| formula | case | functional | remark | result |
|---|---|---|---|---|
| partially F-exchanged Cl–Si(100)-(2×1), one Cl per dimer atom before 3.4 exchanges of Cl for F per nm² | one impact of a neutral 25 eV Ar atom, θi = 0°, b = 1.55 Å from F at +1.5 Å and 1.89 Å from Si at 0 Å relative to the top, T_slab = 0 K, depth positive below the host's top atom and negative above | r²SCAN molecular dynamics | one trajectory, not a mean | slab kinetic energy at 38.6 fs 3.91 eV; slab kinetic energy at 45.5 fs 3.60 eV; slab kinetic energy at 65 fs 5.90 eV; slab kinetic energy at 84.9 fs 9.64 eV; slab kinetic energy at 251.6 fs 7.54 eV; slab kinetic energy at 374.5 fs 9.69 eV |
| SiO2(101) (α-cristobalite), 4.9 nm⁻² single silanols + 2.5 nm⁻² added HF | one impact of a neutral 50 eV Ar atom, 0° off-normal, 0 K slab, initial line of flight 1.30 Å from O (z = 1.1 Å) and 0.26 Å from Si (z = 2.1 Å), depth z positive into the slab from the outermost host atom | r²SCAN molecular dynamics | one trajectory, not a mean | slab kinetic energy at 0.8 fs 0.00 eV; slab kinetic energy at 5 fs 0.00 eV; slab kinetic energy at 9.2 fs 0.00 eV; slab kinetic energy at 13.4 fs 0.02 eV; slab kinetic energy at 17.6 fs 0.07 eV; slab kinetic energy at 21.8 fs 0.32 eV |